gaseous GaCl(NH3)⁻, doublet, in loosely held pieces, anion of: amminechlorogallium
functional: ωB97X-D3(BJ)
remark: the ion is at best metastable
gallium–chlorine distance: 2.395 Å
gallium–nitrogen distance: 3.267 Å

vapor-phase ligand metathesis of Ga(C2H5)3 with AlCl3 giving Ga(C2H5)2Cl and Al(C2H5)Cl2
functional: ωB97X-D3(BJ)
interatomic distance R(Ga-Cl) of the newly created bond in the first product: 2.17 Å
MBO of the newly formed Ga–Cl bond in product 1: 1.03
Hirshfeld charge of Ga in the first product: 0.51 e
d(Al–C) of the new bond in the second product: 1.93 Å
Al-C Mayer BO (bond formed, product 2): 1.09
charge on the aluminum centre in the second product by Hirshfeld partitioning: 0.55 e

gaseous [GaCl2(OtBu)]2
functional: PBE0-D3(BJ)
distance from the central Ga to the ligand Cl atom: 2.133 Å
distance from the central Ga to the ligand O atom: 1.898 Å
q_IAO of the central Ga: 0.91 e
net atomic charge of the central gallium atom by Bader partitioning: 1.79 e
d(M···M), M = central atom: 2.900 Å

gaseous GaCl(OH2)⁻, doublet, in loosely held pieces, anion of: aquachlorogallium
functional: ωB97X-D3(BJ)
gallium–chlorine distance: 2.401 Å
gallium–oxygen distance: 3.646 Å

gaseous GaCl2(NMe2)⁺, doublet, cation of: dichloro(dimethylamido)gallium
functional: ωB97X-D3(BJ)
centre-to-ligand Ga–Cl distance: 2.073 Å
gallium–nitrogen distance: 1.965 Å
angle Cl-Ga-Cl: 136 degrees
Cl–Ga–N valence angle: 112 degrees

gaseous GaCl(OMe)⁻, singlet, anion of: chloro(methoxo)gallium
functional: ωB97X-D3(BJ)
gallium–chlorine distance: 2.432 Å
gallium–oxygen distance: 1.881 Å
Cl–Ga–O valence angle: 99 degrees

gaseous GaCl2I, name: dichloroiodogallium
functional: ωB97X-D3(BJ)
centre-to-ligand Ga–Cl distance: 2.115 Å
gallium–iodine distance: 2.426 Å
angle Cl-Ga-Cl: 118 degrees
Cl–Ga–I valence angle: 121 degrees

gaseous GaCl2, name: gallium dichloride
functional: ωB97X-D3(BJ)
centre-to-ligand Ga–Cl distance: 2.152 Å
angle Cl-Ga-Cl: 118 degrees